Simulation summary

Crystal & Symmetry & Method & Remark & E$_{surf}$ [J/m²] \\
\hline
Ba$_3$Hg(PF$_6$)$_8$(013) surface & No. 38 & r²SCAN & perhaps lowered by a distortion & 0.20 \\